Computed values

cubic HfIn3N4 in Pm-3m by MACE-MPA-0 (machine-learned potential) => transverse elastic wave velocity in the polycrystal 2.739 km/s, θD from the mean sound velocity 388.7 K
triclinic Na2YKI5Br in P1 by PET-OMat-S (machine-learned potential) => softest optical mode frequency at q = 0 (negative if unstable) 30.86 1/cm
NaKAuAs in Ama2 by DFT (PBEsol) => CBM effective mass 0.28 mₑ
Ag5Pd in R32 by DFT (PBEsol) => E_form 0.0 eV per atom